Computed values

- Ag1 Li1 O6 Ta2 [Cmmm], P = 6 GPa: PBE lattice constant a 7.677 Å, lattice constant b 7.724 Å, lattice constant c 3.945 Å, density 8.131 g/cm³, mean distance to the nearest neighbour 2.072 Å, shortest distance from Ag to its first shell of neighbours 2.456 Å